[LAK] triclinic SnGe3RuP4 (space group P1, triclinic) (remark: doubtful: it includes the strain energy of another functional's geometry): E_mix (ref. Ge4RuP4 and Sn4RuP4, both P1) = 40.81 meV/atom